First-principles data

Q: What does r2SCAN meta-GGA give for Ca4CuGa3 in Pmm2, #25?
A: The unscreened Drude plasma frequency ħω_p is 3.65 eV, the smallest principal value of unscreened ħω_p is 1.32 eV, the energy of the lowest-lying plasmon is 11.79 eV, the plasmonic quality factor −ε_1/ε_2 at 633 nm is 0.59, the solar energy absorption of an opaque layer is 38 % and the visible transmittance T_vis at a film thickness of 10 nm is 40 %.

Q: What does r2SCAN meta-GGA give for Ti2NbGa3 in Cmmm?
A: The unscreened Drude plasma frequency ħω_p is 4.74 eV, the smallest principal value of unscreened ħω_p is 4.65 eV, the energy of the lowest-lying plasmon is 16.33 eV, the solar energy absorption of an opaque layer is 44 %, the visible transmittance T_vis at a film thickness of 10 nm is 28 % and the hyperbolic window width is 0.00 eV.

Q: What does r2SCAN meta-GGA give for Ba2Ag4In3Ga in P-4m2, #115?
A: The unscreened Drude plasma frequency ħω_p is 4.45 eV, the smallest principal value of unscreened ħω_p is 3.38 eV, the energy of the lowest-lying plasmon is 9.48 eV, the plasmonic quality factor −ε_1/ε_2 at 633 nm is 0.98, the solar energy absorption of an opaque layer is 31 % and the visible transmittance T_vis at a film thickness of 10 nm is 36 %.

Task: estimate the r2SCAN meta-GGA result for Ti3Ru4Ge in Pmmm, #47.
Answer: unscreened Drude plasma frequency ħω_p 2.42 eV, smallest principal value of unscreened ħω_p 1.97 eV, energy of the lowest-lying plasmon 12.03 eV, solar energy absorption of an opaque layer 44 %, visible transmittance T_vis at a film thickness of 10 nm 11 % and hyperbolic window width 0.00 eV

Task: estimate the r2SCAN meta-GGA result for Ti2MoIr in Fm-3m, #225.
Answer: unscreened Drude plasma frequency ħω_p 5.73 eV, energy of the lowest-lying plasmon 13.49 eV, solar energy absorption of an opaque layer 39 %, visible transmittance T_vis at a film thickness of 10 nm 13 % and average interband contribution to Im(ε) in the 800–2500 nm range 31

Task: estimate the r2SCAN meta-GGA result for ZnIn2GaSn2 in Ibam.
Answer: unscreened Drude plasma frequency ħω_p 6.69 eV, smallest principal value of unscreened ħω_p 6.36 eV, energy of the lowest-lying plasmon 12.33 eV, plasmonic quality factor −ε_1/ε_2 at 633 nm 0.85, solar energy absorption of an opaque layer 21 % and visible transmittance T_vis at a film thickness of 10 nm 10 %

Task: estimate the r2SCAN meta-GGA result for YZr2N3 in I4/mmm, #139.
Answer: unscreened Drude plasma frequency ħω_p 6.29 eV, smallest principal value of unscreened ħω_p 5.33 eV, energy of the lowest-lying plasmon 2.56 eV, extent of the optically clear region above the plasmon energy 0.17 eV, plasmonic quality factor −ε_1/ε_2 at 633 nm 4.2 and solar energy absorption of an opaque layer 26 %

Q: What does r2SCAN meta-GGA give for Ti4C2AsS in P-6m2?
A: The unscreened Drude plasma frequency ħω_p is 3.27 eV, the smallest principal value of unscreened ħω_p is 2.78 eV, the energy of the lowest-lying plasmon is 21.92 eV, the solar energy absorption of an opaque layer is 47 %, the visible transmittance T_vis at a film thickness of 10 nm is 28 % and the hyperbolic window width is 0.00 eV.

Q: What does r2SCAN meta-GGA give for Sc3PdCu2In3 in P-62m, #189?
A: The unscreened Drude plasma frequency ħω_p is 3.27 eV, the smallest principal value of unscreened ħω_p is 2.03 eV, the energy of the lowest-lying plasmon is 11.98 eV, the plasmonic quality factor −ε_1/ε_2 at 633 nm is 0.06, the solar energy absorption of an opaque layer is 45 % and the visible transmittance T_vis at a film thickness of 10 nm is 26 %.

Q: What does r2SCAN meta-GGA give for BaCaAg10 in Pmmm?
A: The unscreened Drude plasma frequency ħω_p is 5.30 eV, the smallest principal value of unscreened ħω_p is 4.32 eV, the energy of the lowest-lying plasmon is 3.35 eV, the extent of the optically clear region above the plasmon energy is 0.00 eV, the plasmonic quality factor −ε_1/ε_2 at 633 nm is 1.8 and the solar energy absorption of an opaque layer is 23 %.

Q: What does r2SCAN meta-GGA give for Y2Rh4GaGe3 in P-4m2, #115?
A: The unscreened Drude plasma frequency ħω_p is 4.11 eV, the smallest principal value of unscreened ħω_p is 2.91 eV, the energy of the lowest-lying plasmon is 17.51 eV, the plasmonic quality factor −ε_1/ε_2 at 633 nm is 0.09, the solar energy absorption of an opaque layer is 41 % and the visible transmittance T_vis at a film thickness of 10 nm is 30 %.

Task: estimate the r2SCAN meta-GGA result for PdPt2Zn4 in I4/mmm, #139.
Answer: unscreened Drude plasma frequency ħω_p 4.87 eV, smallest principal value of unscreened ħω_p 3.78 eV, plasmonic quality factor −ε_1/ε_2 at 633 nm 0.51, solar energy absorption of an opaque layer 33 %, visible transmittance T_vis at a film thickness of 10 nm 35 % and hyperbolic window width 0.00 eV

Task: estimate the r2SCAN meta-GGA result for Sn5Sb in P6/mmm.
Answer: unscreened Drude plasma frequency ħω_p 9.07 eV, smallest principal value of unscreened ħω_p 8.26 eV, energy of the lowest-lying plasmon 13.73 eV, plasmonic quality factor −ε_1/ε_2 at 633 nm 0.93, solar energy absorption of an opaque layer 14 % and visible transmittance T_vis at a film thickness of 10 nm 11 %

Task: estimate the r2SCAN meta-GGA result for CaPd7Te2 in I4/mmm.
Answer: unscreened Drude plasma frequency ħω_p 4.19 eV, energy of the lowest-lying plasmon 11.47 eV, solar energy absorption of an opaque layer 44 %, visible transmittance T_vis at a film thickness of 10 nm 27 %, hyperbolic window width 0.00 eV and average interband contribution to Im(ε) in the 800–2500 nm range 25

Task: estimate the r2SCAN meta-GGA result for Y4Ge5Si2 in P2/m, #10.
Answer: unscreened Drude plasma frequency ħω_p 3.73 eV, smallest principal value of unscreened ħω_p 2.88 eV, energy of the lowest-lying plasmon 15.40 eV, plasmonic quality factor −ε_1/ε_2 at 633 nm 0.23, solar energy absorption of an opaque layer 38 % and visible transmittance T_vis at a film thickness of 10 nm 21 %

Task: estimate the r2SCAN meta-GGA result for MgPt6Al8 in R-3, #148.
Answer: unscreened Drude plasma frequency ħω_p 5.16 eV, smallest principal value of unscreened ħω_p 4.39 eV, energy of the lowest-lying plasmon 18.50 eV, solar energy absorption of an opaque layer 45 %, visible transmittance T_vis at a film thickness of 10 nm 38 % and hyperbolic window width 0.00 eV

Q: What does r2SCAN meta-GGA give for Mg2Pd3Ga2 in C2/m, #12?
A: The unscreened Drude plasma frequency ħω_p is 5.96 eV, the smallest principal value of unscreened ħω_p is 5.30 eV, the energy of the lowest-lying plasmon is 13.01 eV, the plasmonic quality factor −ε_1/ε_2 at 633 nm is 0.67, the solar energy absorption of an opaque layer is 34 % and the visible transmittance T_vis at a film thickness of 10 nm is 34 %.

Task: estimate the r2SCAN meta-GGA result for Ag5BiSe5 in C2/m, #12.
Answer: unscreened Drude plasma frequency ħω_p 3.20 eV, smallest principal value of unscreened ħω_p 2.55 eV, energy of the lowest-lying plasmon 14.78 eV, solar energy absorption of an opaque layer 58 %, visible transmittance T_vis at a film thickness of 10 nm 39 % and hyperbolic window width 0.00 eV

Q: What does r2SCAN meta-GGA give for BaIrGe3 in I4mm, #107?
A: The unscreened Drude plasma frequency ħω_p is 3.91 eV, the smallest principal value of unscreened ħω_p is 3.63 eV, the energy of the lowest-lying plasmon is 14.71 eV, the plasmonic quality factor −ε_1/ε_2 at 633 nm is 0.41, the solar energy absorption of an opaque layer is 43 % and the visible transmittance T_vis at a film thickness of 10 nm is 36 %.

Q: What does r2SCAN meta-GGA give for TaPt9In2 in P4/mmm, #123?
A: The unscreened Drude plasma frequency ħω_p is 2.86 eV, the energy of the lowest-lying plasmon is 23.30 eV, the solar energy absorption of an opaque layer is 40 %, the visible transmittance T_vis at a film thickness of 10 nm is 10 %, the hyperbolic window width is 0.00 eV and the average interband contribution to Im(ε) in the 800–2500 nm range is 32.

Q: What does r2SCAN meta-GGA give for Zr2TiGa in P4/mmm, #123?
A: The unscreened Drude plasma frequency ħω_p is 2.41 eV, the smallest principal value of unscreened ħω_p is 2.32 eV, the energy of the lowest-lying plasmon is 16.05 eV, the solar energy absorption of an opaque layer is 43 %, the visible transmittance T_vis at a film thickness of 10 nm is 20 % and the hyperbolic window width is 0.00 eV.

Task: estimate the r2SCAN meta-GGA result for Y6Zn2Sb in Immm, #71.
Answer: unscreened Drude plasma frequency ħω_p 1.49 eV, smallest principal value of unscreened ħω_p 1.25 eV, energy of the lowest-lying plasmon 13.06 eV, plasmonic quality factor −ε_1/ε_2 at 633 nm 0.13, solar energy absorption of an opaque layer 45 % and visible transmittance T_vis at a film thickness of 10 nm 34 %

Task: estimate the r2SCAN meta-GGA result for NiCuZn2 in Pmmn, #59.
Answer: unscreened Drude plasma frequency ħω_p 7.14 eV, smallest principal value of unscreened ħω_p 5.99 eV, energy of the lowest-lying plasmon 12.80 eV, plasmonic quality factor −ε_1/ε_2 at 633 nm 0.54, solar energy absorption of an opaque layer 31 % and visible transmittance T_vis at a film thickness of 10 nm 33 %

Q: What does r2SCAN meta-GGA give for NbVMo3 in Cmcm?
A: The unscreened Drude plasma frequency ħω_p is 7.07 eV, the smallest principal value of unscreened ħω_p is 6.37 eV, the energy of the lowest-lying plasmon is 11.26 eV, the plasmonic quality factor −ε_1/ε_2 at 633 nm is 0.09, the solar energy absorption of an opaque layer is 32 % and the visible transmittance T_vis at a film thickness of 10 nm is 14 %.